[r²SCAN] Al5Pt2Ba (Immm, #71): real part of the relative permittivity at 633 nm = -5.1, dielectric loss factor ε″ at 633 nm wavelength = 16
[r²SCAN] Zn2CuZr (Cmcm, #63): real part of the relative permittivity at 633 nm = 0.59, dielectric loss factor ε″ at 633 nm wavelength = 23
[r²SCAN] ZrEuSe3 (Pnma, #62): real part of the relative permittivity at 633 nm = 11, dielectric loss factor ε″ at 633 nm wavelength = 3.2
[r2SCAN+rVV10] AlCuBa2 (R3m, #160): real part of the relative permittivity at 633 nm = -8.6, dielectric loss factor ε″ at 633 nm wavelength = 8.1
[r²SCAN] Pt5TaMg4 (P4/mmm, #123): real part of the relative permittivity at 633 nm = -8.7, dielectric loss factor ε″ at 633 nm wavelength = 16
[r²SCAN] AuCu2 (Pnma, #62): real part of the relative permittivity at 633 nm = -10, dielectric loss factor ε″ at 633 nm wavelength = 9.6
[r²SCAN] Zr5Si2Se2 (Cmce): real part of the relative permittivity at 633 nm = -0.19, dielectric loss factor ε″ at 633 nm wavelength = 17
[r²SCAN] HfPd2Ge (Cmcm, #63): real part of the relative permittivity at 633 nm = 4.2, dielectric loss factor ε″ at 633 nm wavelength = 20
[r²SCAN] AgPd4Te (P21/m, #11): real part of the relative permittivity at 633 nm = -5.6, dielectric loss factor ε″ at 633 nm wavelength = 17
[r²SCAN] Al3Mg6Sr2 (P-62m, #189): real part of the relative permittivity at 633 nm = -6.3, dielectric loss factor ε″ at 633 nm wavelength = 15
[r²SCAN] Al8NbHf3 (R3m, #160): real part of the relative permittivity at 633 nm = 5.5, dielectric loss factor ε″ at 633 nm wavelength = 31
[r²SCAN] Ga3Rh2RuZr3 (P-62m, #189): real part of the relative permittivity at 633 nm = 15, dielectric loss factor ε″ at 633 nm wavelength = 16
[r²SCAN] Mo3W2Si3 (Ibam, #72): real part of the relative permittivity at 633 nm = 0.48, dielectric loss factor ε″ at 633 nm wavelength = 22
[r²SCAN] Sn4Ir2Rh (C2/m, #12): real part of the relative permittivity at 633 nm = 1.4, dielectric loss factor ε″ at 633 nm wavelength = 18
[r²SCAN] Y3RuIn2 (Cmmm): real part of the relative permittivity at 633 nm = 2.7, dielectric loss factor ε″ at 633 nm wavelength = 19
[r²SCAN] Sc5Ru3 (P4/mmm): real part of the relative permittivity at 633 nm = 0.14, dielectric loss factor ε″ at 633 nm wavelength = 17
[r²SCAN] Ga10PtY2 (I4/mmm, #139): real part of the relative permittivity at 633 nm = -2.1, dielectric loss factor ε″ at 633 nm wavelength = 33
[r²SCAN] Au2Cu (C2/m, #12): real part of the relative permittivity at 633 nm = -9.4, dielectric loss factor ε″ at 633 nm wavelength = 7.0
[r²SCAN] Sr2Pt6GeAs (C2/m): real part of the relative permittivity at 633 nm = -0.01, dielectric loss factor ε″ at 633 nm wavelength = 19
[r2SCAN+U] AgMn7O12 (Im-3): real part of the relative permittivity at 633 nm = 4.8, dielectric loss factor ε″ at 633 nm wavelength = 4.3
[r²SCAN] Ti2ZnC (P63/mmc): real part of the relative permittivity at 633 nm = 2.9, dielectric loss factor ε″ at 633 nm wavelength = 12
[r²SCAN] AlIrNiSc (F-43m, #216): real part of the relative permittivity at 633 nm = -1.7, dielectric loss factor ε″ at 633 nm wavelength = 9.4
[r²SCAN] Ir2W (Pnma, #62): real part of the relative permittivity at 633 nm = 17, dielectric loss factor ε″ at 633 nm wavelength = 34
[r²SCAN] Zn3PtBa2 (Fmmm, #69): real part of the relative permittivity at 633 nm = -9.5, dielectric loss factor ε″ at 633 nm wavelength = 10